Computed values

compound, case, theory, remark, mean static permittivity (at fixed strain), lowest principal static permittivity (at fixed strain), middle principal static permittivity (at fixed strain), highest principal static permittivity (at fixed strain)
ZrO2 in the tetragonal P42/nmc phase with 6.25% magnesium and 6.25% tungsten substitution on the cation sublattice, "zero stress, one Zr28Mg2W2O64 special quasirandom structure (SQS)", LDA, "the same calculation in r2SCAN+rVV10 missed its lab check; the tetragonal cell is distorted, and is tetragonal only on average", 41.6, 21.6, 49.1, 54.0